We ran r2SCAN+U, scaled to measurement on cubic Sr₃Mg₃Te₂O₁₂ (Ia3̄d, no. 230) and found that its Mn²⁺ emission energy (r2SCAN+U) is 2.39 eV.
We ran r2SCAN+rVV10 on Cs7SbTe2 (P21/m) and found that its cell volume per atom is 53.6 Å3/atom.